Calculated properties

When unstrained In2Ge2O7 (C2/m) is measured, the band gap is 4.43 eV. DFT (PBEsol) predicts that In2Ge2O7 (indium digermanate) (space group Fd-3m) (-1.2% uniaxial strain along [110]) has a calculated band-gap energy of 1.41 eV.